* zincblende AlAs, complex formed by a vacant As site and Be incorporated on the Al sublattice, charge state 0, C_3v symmetry: RPBE at r²SCAN's lattice mean distance from Be to 3 As neighbours (for the defect's Be, 64-site cell, one k-point) 2.207 Å